According to TASK on r²SCAN geometries, GaAs (F-43m) with Zr on 3.12% of the Ga sites (6.9×10²⁰ cm⁻³) (periodic array of neutral dopants, at the undoped r2SCAN lattice, no spin-orbit coupling) (remark: not checked against measurements) has a mean energy of the minority-spin Zr d level in the conduction band (above the valence band edge) of 2.49 eV, a bottom of the minority-spin Zr d level in the conduction band (above the valence band edge) of 2.28 eV, a top of the minority-spin Zr d level in the conduction band (above the valence band edge) of 2.86 eV, a filling of the minority-spin Zr d level in the conduction band of 0.0 % and a share on Zr of the minority-spin Zr d level in the conduction band of 44 %.